Computed values

monoclinic HfO2 (space group P21/c), Cu on Hf's site, net spin 2 μB at charge +1 and 1 μB at charge 0 by hybrid DFT (HSE06) (remark: the same atoms are lower as another defect; the spin is unsure; such energies were too low in their lab check) → photon energy of vertical emission on electron capture at charge +1, if radiative 4.33 eV